DFT results

| Crystal | Space group | Functional | Result |
|---|---|---|---|
| Co7Ge | Pmm2 | r²SCAN | shear modulus G 83.6 GPa; tensile modulus 221 GPa; Poisson coefficient 0.32; D_calc 9.15 g/cm^3; bulk modulus −V(∂P/∂V) 206 GPa; AU 0.26 |
| orthorhombic Ag₄AuF₅ | Immm | r²SCAN | mean Ag Bader volume 17.1 Å^3; mean Au Bader volume 21.1 Å^3; mean F Bader volume 13.3 Å^3 |
| monoclinic C₁₇H₁₂N₂O₃ | Cc | HSE06 | calculated Eg^dir 3.00 eV; calculated Eg^SOC 2.98 eV |
| monoclinic C₃H₂AgN₃O₂ | P2₁/c | r²SCAN+rVV10 shifted to the HSE06 gap | c-axis refractive index at 589 nm 1.67; refractive index at 589 nm for light polarized along b 2.17; RI (589 nm, ⊥ bc plane) 2.22 |
| hexagonal YRu₃Si₂ | P6/mmm | r²SCAN | 11 component of the elastic stiffness tensor in Voigt notation 289 GPa; 12 component of the elastic stiffness tensor in Voigt notation 121 GPa; 13 component of the elastic stiffness tensor in Voigt notation 157 GPa; 33 component of the elastic stiffness tensor in Voigt notation 315 GPa; 44 component of the elastic stiffness tensor in Voigt notation 108 GPa |
| triclinic C₇H₉Cl₄Hg₂NO | P1̄ | HSE06 | calculated Eg^dir 4.20 eV; calculated Eg^SOC 4.12 eV; calculated direct band gap with SOC 4.20 eV |
| rhombohedral SrPdCuGa | R3m | r²SCAN | imaginary part of the dielectric constant due to interband transitions at 3 eV 4.6; imaginary part of the dielectric constant due to interband transitions at 5 eV 4.7 |
| Ba2Au3InAl4 | P-4m2 | r²SCAN | mean Ba Bader volume 25.7 Å^3; mean Au Bader volume 34.5 Å^3; mean In Bader volume 27.1 Å^3; mean Al Bader volume 13.0 Å^3 |